r2SCAN+rVV10 gives a freestanding (111)-oriented HfO2 thin film 4 cation layers thick, cut from the ferroelectric orthorhombic Pca2_1 phase (polar axis c, 1×2 cell, with 1 × (O²⁻ added on the positive face and O²⁻ taken off on the negative face) per 90 Å² cell) (remark: not checked against measurements) an ECoN in cation layer 1 (numbered from the positive face of the polarization) of 5.5, an ECoN in cation layer 2 (numbered from the positive face of the polarization) of 6.8, an ECoN in cation layer 3 (numbered from the positive face of the polarization) of 6.8 and an ECoN in cation layer 4 (numbered from the positive face of the polarization) of 5.6.
r2SCAN+rVV10 predicts that a free-standing (-101) film of 8 cation layers cut from monoclinic (P21/c) ZrO2 (with 4 H2O taken up on each face per 35 Å² cell) (remark: not checked against measurements) has a mean effective coordination number CN_eff for cation plane 1 from the top surface and its counterpart from the bottom surface of 6.5, a mean effective coordination number CN_eff for cation plane 2 from the top surface and its counterpart from the bottom surface of 6.8, a mean effective coordination number CN_eff for cation plane 3 from the top surface and its counterpart from the bottom surface of 6.7 and a mean effective coordination number CN_eff for cation plane 4 from the top surface and its counterpart from the bottom surface of 6.7.
r2SCAN+rVV10 gives a freestanding (011)-oriented Hf0.5Zr0.5O2 thin film 10 cation layers thick, cut from the ferroelectric orthorhombic Pca2_1 phase (polar axis c, Hf and Zr in alternate planes, bare) (remark: not checked against measurements; it may have no barrier to the lower form; only metastable) an ECoN in cation layer 1 (numbered from the positive face of the polarization) of 4.5, an ECoN in cation layer 2 (numbered from the positive face of the polarization) of 6.3, an ECoN in cation layer 3 (numbered from the positive face of the polarization) of 6.6, an ECoN in cation layer 4 (numbered from the positive face of the polarization) of 6.5, an ECoN in cation layer 5 (numbered from the positive face of the polarization) of 6.5 and an ECoN in cation layer 6 (numbered from the positive face of the polarization) of 6.5.